Simulation summary

ωB97X-D3(BJ) run on gaseous Ti(NH2)2, name: diamidotitanium finished: Ti-N distance (center to ligand) = 1.926 Å, N-Ti-N angle = 131 degrees
ωB97X-D3(BJ) run on gaseous Ti(NMe2)2⁺, doublet, cation of: bis(dimethylamido)titanium finished: Ti-N distance (center to ligand) = 1.837 Å, N-Ti-N angle = 130 degrees
B3LYP-D4/C-PCM run on intermediate in the aqueous cleavage of the Ti-N bond of Ti(OH)3-NHTi(OH)3 (a cluster model of the oxidised surface of a nitride of Ti) by HCl, 3 further explicit waters, etchant at 1 mol/L, its parts already together, a path on which the metal first binds the new group; at this point: with the bond whole and a new group other than water on the metal finished: Ti-N distance (bond to the leaving group) = 2.116 Å, Ti-Cl distance (new bond) = 2.357 Å, angle between the new bond and the bond to the leaving group = 148 degrees
PBE0-D3(BJ) run on gaseous Ti(NMe2)(OiPr)3 finished: Ti-N distance (centre to ligand) = 1.888 Å, Ti-O distance (centre to ligand) = 1.796 Å, intrinsic atomic orbital charge on the central Ti = 1.44 e, Bader charge on the central Ti = 2.26 e
ωB97X-D3(BJ) run on the product complex of the gas-phase protolysis Ti(N(CH3)2)4 + N2H4 → Ti(N(CH3)2)3(NH2NH) + HN(CH3)2, singlet finished: Ti-N distance (bond that the reaction breaks) = 2.36 Å, Ti-N Mayer bond order (bond that the reaction breaks) = 0.31, H-N distance (bond that the reaction breaks) = 2.61 Å, H-N Mayer bond order (bond that the reaction breaks) = 0.00, Ti-N distance (bond that the reaction forms) = 1.96 Å, Ti-N Mayer bond order (bond that the reaction forms) = 1.04
B3LYP-D4/C-PCM run on the second transition state in the aqueous cleavage of the Ti-N bond of Ti(OOH)(OH)2-NHTi(OH)3 (a cluster model of titanium nitride in peroxide) by H3PO4, 3 further explicit waters, etchant at 1 mol/L, a path on which the metal first binds the new group; at this point: H transfer finished: Ti-N distance (bond to the leaving group) = 2.172 Å, magnitude of the imaginary frequency = 639 cm-1
ωB97X-D3(BJ) run on intermediate of the gas-phase ligand exchange Ti(N(CH3)2)4 + AlH3 → TiH(N(CH3)2)3 + AlH2(N(CH3)2), singlet state, old and new bonds both present finished: Ti-N distance (bond that the reaction breaks) = 2.12 Å, Ti-N Mayer bond order (bond that the reaction breaks) = 0.54, Al-H distance (bond that the reaction breaks) = 1.65 Å, Al-H Mayer bond order (bond that the reaction breaks) = 0.64, Ti-H distance (bond that the reaction forms) = 2.06 Å, Ti-H Mayer bond order (bond that the reaction forms) = 0.29
B3LYP-D4/C-PCM run on second intermediate in the aqueous cleavage of the Ti-N bond of Ti(OH)3-NHTi(OH)3 (a cluster model of the oxidised surface of a nitride of Ti) by H2O2 (keeping its O-O bond), 3 further explicit waters, etchant at 1 mol/L, a path on which the metal first binds the new group; at this point: with the bond whole and a new group other than water on the metal finished: Ti-N distance (bond to the leaving group) = 2.096 Å
PBE0-D3(BJ) run on gaseous Ti(NMe2)4 finished: Ti-N distance (centre to ligand) = 1.903 Å, intrinsic atomic orbital charge on the central Ti = 1.33 e, Bader charge on the central Ti = 2.12 e
B3LYP-D4/C-PCM run on transition state in the aqueous cleavage of the Ti-N bond of Ti(OOH)(OH)2-NHTi(OH)3 (a cluster model of titanium nitride in peroxide) by acid hydrolysis with H3O⁺, 3 further explicit waters, etchant at 1 mol/L, hydrolysis; at this point: Ti-N breaks finished: Ti-N distance (bond to the leaving group) = 2.963 Å, magnitude of the imaginary frequency = 76 cm-1
ωB97X-D3(BJ) run on gaseous Ti(NH3)⁺, quartet, cation of: amminetitanium finished: Ti-N distance = 2.261 Å
B3LYP-D4/C-PCM run on first transition state in the aqueous cleavage of the Ti-N bond of Ti(OH)3-NHTi(OH)3 (a cluster model of the oxidised surface of a nitride of Ti) by H2SO4, 3 further explicit waters, etchant at 1 mol/L, its parts already together, a path on which the metal first binds the new group; at this point: Ti-O forms finished: Ti-N distance (bond to the leaving group) = 2.144 Å, magnitude of the imaginary frequency = 93 cm-1, Ti-O distance (forming bond) = 2.679 Å, angle between the forming bond and the bond to the leaving group = 82 degrees